First-principles data

F-terminated Si(100)-(2×1), one F per dimer atom, etch step (*Si)SiF3 + *Si-F → *Si + *Si + SiF4(g) (SiF4 leaving, with a neighbour's F; once the site has reacted with 2 F2), 1.18 nm² cell / HSE06-D3(BJ)//r2SCAN+rVV10 with a ωB97M-V cluster correction (remark: not checked against measurements) / E_rxn to the adsorbed product state: 0.66 eV
reaction Ni(iPr-amd)2* + H* → Ni(iPr-amd)* + HiPr-amd* on Ni-terminated δ-Ni2Si(100) (axes b < a < c), HiPr-amd: N,N'-diisopropylacetamidine, iPr-amd: N,N'-diisopropylacetamidinate / rev-vdW-DF2 (remark: this method puts whole depositions too far uphill) / energy change of the surface reaction, each species adsorbed on its own: -1.86 eV
InGaZnO₄ (P2/m), zinc-on-gallium antisite, Ga and Zn ordered in rows, charge +1, spin 1, about Cs symmetry, nucleus: In with 6 O at 2.15 to 2.23 Å, 4.66 Å from the atom with the most spin / DD-PBE0 on HSE06 geometries / quadrupolar coupling constant C_Q of ¹¹⁵In: 180 MHz / Voronoi spin population of the atom: -0.001 electrons
Al(CH₃)₃Cl(ads) + Ti(CH₃)Cl₂(ads) → Ti(CH₃)₂Cl₂(ads) + Al(CH₃)₂Cl(ads) on Al-terminated γ-TiAl(110) / harmonic transition-state theory on rev-vdW-DF2 (remark: this method missed its lab check on barriers; the saddle is only one stage's, and another may be higher; DFT didn't follow the whole path) / base-10 logarithm of the per-site forward rate constant in s⁻¹ at 200 °C and unit coverages: 10.3 / base-10 logarithm of the per-site forward rate constant in s⁻¹ at 300 °C and unit coverages: 10.7 / base-10 logarithm of the per-site forward rate constant in s⁻¹ at 400 °C and unit coverages: 10.9 / log10 of the backward rate constant in site⁻¹ s⁻¹ at 300 °C and unit coverages: 4.4
gas-phase dissociation MoCp(OH)2 → Mo(OH)2 + Cp / ωB97M-V//ωB97X-D3(BJ) (remark: not checked against measurements; a ground state's spin is unsure) / dissociation energy at 0 K: 3.60 eV
hydroxylated α-quartz SiO₂(0001) surface with a geminal silanol density of 9.7 OH/nm², etch step (*O)2SiF2 + HF(g) + HF(g) → (*O)SiF3 + *OH + HF(g) (HF breaking the Si-O back bond, with a second HF as the proton's relay), 1.44 nm² cell / ωB97M-V//r2SCAN+rVV10 with a CCSD(T) cluster correction (remark: not checked against measurements) / joint adsorption energy of both molecules prior to reaction, with negative values for bound states: -1.00 eV / reaction energy ΔE = E(separated products) − E(separated reactants): 0.01 eV / ΔE from separated reactants to adsorbed products, prior to desorption: -0.33 eV
O adatom on the Mo(110) surface with an initial Si areal density of 16.9 nm⁻², 1.12 nm² cell / rev-vdW-DF2 (remark: the surface itself rearranges; the layer rearranges into a higher form than its reference, and a lower one may exist) / net charge of the adsorbed species by Bader analysis: -1.61 e / adsorbate-induced work function change: 0.12 eV / highest unscaled harmonic adsorbate frequency ω_max: 635 1/cm
wurtzite Ga₀.₇₅Sc₀.₂₅N containing 16.7 at.% boron relative to total cations, stress-free, one quasi-random Ga28Sc12B8N48 cell, uniform polarization reversal through the layered hexagonal structure / GGA-PBEsol (remark: not checked against measurements) / energy barrier for polarization reversal: 237.2 meV per formula unit / ΔE(reversed − initial), same dopant site occupancy: -12.5 meV per formula unit
W-doped Σ7 (0001) twist grain boundary of hcp Ru, substituting for Ru, 2.26 solute atoms per nm² / r2SCAN + Landauer transport (remark: this method missed its lab check on pure metals' clean boundaries; may not be converged) / added area-specific resistance vs. the undoped boundary: 0.060 fΩ m² / RA product: 0.687 fΩ m² / mean electron reflection probability: 53.7 % / Landauer G/A: 0.7811 ×10¹⁵ S/m²
Σ43 (335)[1-10] symmetric tilt grain boundary in rock-salt TiN / PBEsol + Landauer transport (remark: the same calculation in r2SCAN missed its lab check on pure metals' clean boundaries) / RA product: 1.18 fΩ m² / mean electron reflection probability: 60.6 % / Landauer G/A: 0.5123 ×10¹⁵ S/m²
cubic Sc₂O₃, nitrogen replacing oxygen, charge -1, atom: O with 4 Sc at 2.06 to 2.17 Å, 2.8 Å from the defect / PBEsol ΔSCF on r2SCAN geometries (remark: such values missed their lab check) / O 1s binding energy shift with respect to the pristine bulk: -0.32 eV
borophosphosilicate glass with a 3:2:14 molar ratio of boron to phosphorus to silicon (model composition Si₂₈B₆P₄O₇₅), reaction P-O + NH3 → P-NH2 + H-O of one molecule with one P-O bond, at one 1.58 Å bond picked for a low transition state and for a low product, with the attacked P bonded to 4 O, and the leaving O to 1 P and 1 Si at an angle of 122° to the bond / PBE0-D3(BJ) on r2SCAN+rVV10 geometries (remark: the glass is a bond-switching model) / theoretical band gap at Γ of the host cell before the molecule is added: 7.63 eV / theoretical Γ-point electronic gap of the cell in the initial state (molecule in place, not yet reacted): 7.69 eV / theoretical Γ-point band gap of the cell at the transition state: 6.84 eV / theoretical Γ–Γ gap of the periodic cell in the product configuration: 7.66 eV
C substituting for Si at the (101) twin boundary in MnP-type NiSi, 0.99 solute atoms per nm² / r2SCAN meta-GGA (remark: not checked against measurements; a lower structure may exist) / segregation energy relative to the equivalent site in bulk NiSi (negative if bound), most stable site: -0.46 eV
Co segregated at the Σ5 (310)[001] symmetric tilt grain boundary in bcc Nb, one solute atom per 0.86 nm² / r2SCAN meta-GGA (remark: this method missed its lab check; the two sides sheared, so it depends on the coverage) / impurity segregation energy from substitutional solution in bulk niobium, energetically most favourable site (negative if bound): -0.89 eV
HCl attack on a SiF₃-OSiH₃ cluster representing SiO₂ with Si–O bond rupture in aqueous medium, 3 further explicit waters, etchant at 1 mol/L, its parts already together, associative path / LC-ωPBE-D3(BJ)/SMD//B3LYP-D4 (remark: this method missed its lab check; the change with temperature is unreliable) / log10 of the per-bond transition state theory rate in s⁻¹ at 80 °C with 1 M preformed etchant complex: 0.1
gas-phase reaction Sc(Me-amd)Cp2 → ScCp2 + Me-amd, Me-amd: N,N'-dimethylacetamidinate / a collision-limit estimate on r2SCAN-D4//PBE0-D3(BJ) with Lindemann falloff (remark: not checked against measurements) / decadic logarithm of the maximum rate coefficient in s⁻¹ at 300 °C in 100 Pa of N₂: -17.7
O vacancy with added SH near the a-HfO₂/a-In₂O₃ interface, 0.6 Å into the amorphous In2O3 from interface 1 / HISS (remark: one site in one model; the glass itself may hold the carrier; the passivant doesn't stay bonded at the defect; includes a wider rearrangement of the stack; the same calculation in HSE06 missed its lab check) / +3/+1 CTL referenced to the VBM of amorphous In₂O₃: 2.29 eV
gaseous CF2I2, name: difluorodiiodomethane / ωB97X-D3(BJ) / center–ligand internuclear distance R(C–F): 1.340 Å / center–ligand internuclear distance R(C–I): 2.132 Å / F–C–F valence angle: 107 deg / θ_F-C-I: 109 deg / I–C–I valence angle: 112 deg
gas-phase reaction Pb(OEt)2 → PbH(OEt) + MeCHO / transition-state theory on PBE0-D3(BJ) (remark: not checked against measurements; the saddle lies below the separated products) / common logarithm of the unimolecular rate coefficient in the high-pressure limit (s⁻¹), 200 °C: 1.5 / common logarithm of the unimolecular rate coefficient in the high-pressure limit (s⁻¹), 300 °C: 3.6 / common logarithm of the unimolecular rate coefficient in the high-pressure limit (s⁻¹), 400 °C: 5.0
wurtzite ZnO (P6₃mc), chromium replacing zinc, charge +2, spin 1, about C3v symmetry, nucleus: O with 4 Zn at 1.94 to 1.99 Å, 3.77 Å from the atom with the most spin, mean of 3 alike / r2SCAN on HSE06 geometries / nuclear quadrupole coupling constant of ¹⁷O: 0.36 MHz / Voronoi spin population of the atom: 0.000 electrons
the gas-phase dissociative ionization e⁻ + ReO2F → ReO2⁺ + F + 2 e⁻ / PBE0-D3(BJ)//ωB97X-D3(BJ) (remark: not checked against measurements; a ground state's spin is unsure) / thermodynamic energy threshold E_thr at 0 K: 15.14 eV
SiOₓ (amorphous, x = 1.75, cell formula Si₄₀O₇₀), reaction Si-O + NH3 → Si-NH2 + H-O of one molecule with one Si-O bond, at one 1.63 Å bond picked for a low transition state, with the attacked Si bonded to 4 O, and the leaving O to 2 Si at an angle of 137° to the bond / r2SCAN+rVV10 (remark: the glass is a bond-switching model) / zero-point energy correction to the pre-reaction complex energy (relative to the free gas and the empty glass): 0.14 eV / ZPE correction to the TS energy (relative to the gas-phase molecule and the empty glass): -0.02 eV / zero-point energy correction to the reaction energy (relative to the free gas and the empty glass): 0.08 eV
HCl attack on an Al(OH)₂(H₂O)-SbH₂ cluster representing AlSb with Al–Sb bond rupture in aqueous medium, 3 further explicit waters, etchant at 1 mol/L, its parts already together, a path on which the metal first binds the new group / r2SCAN-D4/SMD//B3LYP-D4 (remark: this method missed its lab check; includes the metal's uptake of water; the metal may hold too few waters) / complexation free energy at 25 °C (reactant complex minus separated reactants): -20.8 kJ/mol / first transition-state free energy referenced to the reactants at infinite separation (aluminum–chlorine bond formation, 25 °C): -5.4 kJ/mol / Gibbs free energy at 25 °C of intermediate Int1 (after the metal binds a new ligand other than water, before bond cleavage) referenced to the infinitely separated reactants: -25.1 kJ/mol / ΔG‡(TS2) with respect to the separated reactants for Al–Sb bond scission at 25 °C: 6.4 kJ/mol / Gibbs energy of the second intermediate relative to the separated reactants (with the bond broken and a new group other than water on the metal, 25 °C): -14.0 kJ/mol / ΔG(TS3, H transfer) vs. separated reactants at 25 °C: -19.8 kJ/mol
pair of neutral Zr and Tl atoms in vacuum, lowest electronic state found, positive if the Tl end is positive / scalar-relativistic r2SCAN / μ(R = 0.8 Å): -4.66 D / μ(R = 0.9 Å): -4.61 D / μ(R = 1 Å): -5.00 D / μ(R = 1.1 Å): -5.49 D / μ(R = 1.2 Å): -5.88 D / μ(R = 1.3 Å): -0.47 D
SiH₃SiH₂* ⟶ SiH₃* + SiH₂* dissociation on the mixed Ru/Si-terminated (110) facet of RuSi (CsCl type) / rev-vdW-DF2 / Si–Si distance at the transition state (breaking bond): 4.43 Å / modulus of the imaginary harmonic frequency of the transition structure on a rigid slab: 75 1/cm / net charge on the adsorbate at the saddle point (Bader partitioning): 0.43 e / ΔE_ZPE‡ for the forward reaction: -0.04 eV
adsorbed antimony cluster of 2 atoms on single-layer MoS₂, lowest flat-lying form / r2SCAN+rVV10 / d_min(Sb-Sb) in the cluster: 2.49 Å / shortest adsorbate–S(surface) distance: 3.56 Å / overall charge state of the cluster from Bader charge analysis: 0.09 e / Hirshfeld-partitioned net spin moment on the supported cluster: 0.0 μ_B / adhesion energy relative to the free cluster frozen in its supported geometry (positive = bound): 0.35 eV
pair of neutral Sr and Ru atoms in vacuum, lowest electronic state found, head-on collision, by centre-of-mass energy / scalar-relativistic CCSD(T) (remark: not checked against measurements) / r_min at 1000 eV: 0.660 Å / r_min at 3000 eV: 0.4696 Å
amorphous In-Zn oxide (In:Zn = 2:1), O vacancy (charge +1; the missing O was bonded to 1 In and 3 Zn; nearest metals Zn at 1.9 Å, Zn at 2.4 Å, In at 2.4 Å, Zn at 2.5 Å and In at 3.3 Å) / HSE06 hybrid DFT (remark: not checked against measurements; a learned potential made the glass) / energy of charge state q minus the mean energy of states q−1 and q+1 (q is never stable when positive): 1.22 eV
bixbyite In₂O₃, aluminum replacing indium, charge +1, spin 1/2, on the In site with 6 O at a mean 2.19 Å, about C2 symmetry, nucleus: In with 6 O at 2.12 to 2.24 Å, 5.1 Å from the atom with the most spin, mean of 2 alike / HSE06 hybrid DFT / quadrupolar coupling constant C_Q of ¹¹⁵In: -134 MHz / electric field gradient asymmetry parameter: 0.47 / Voronoi spin population of the atom: 0.000 electrons
the gas-phase dissociative electron attachment e⁻ + InCl2(OEt) → InCl(OEt) + Cl⁻ / ωB97M-V//ωB97X-D3(BJ) (remark: not checked against measurements) / thermodynamic energy threshold E_thr at 0 K: 0.16 eV
the reaction SiH3I* → SiH2I* + H* on Si-terminated NiSi2(111) / r2SCAN+rVV10//rev-vdW-DF2 (remark: the same calculation in rev-vdW-DF2 missed its lab check) / forward activation barrier from the adsorbed reactant: 0.53 eV / energy of the activated complex relative to the reactant in the gas phase: 0.15 eV
Ca2Zn3Sn6 (Cmcm), r2SCAN structure, axes c < a < b / r2SCAN + SOC + Boltzmann transport with a constant relaxation time (remark: the same calculation in r2SCAN missed its lab check on Hall coefficients for a constant mean free path; the mean Hall coefficient's sign depends on the scattering that is assumed) / ordinary R_H (B ∥ a, B → 0, 295 K): 11.2 ×10⁻¹⁰ m³/C / ordinary Hall coefficient for B ∥ b and ω_cτ ≪ 1 at 295 K (R_H < 0 for electrons): -6.73 ×10⁻¹⁰ m³/C / ordinary part of the weak-field Hall coefficient at 295 K for H//c (R_H < 0 if electron-like): 3.19 ×10⁻¹⁰ m³/C / direction-averaged initial slope dρ_H/dB of the ordinary Hall resistivity at 295 K (negative if electron-like): 2.55 ×10⁻¹⁰ m³/C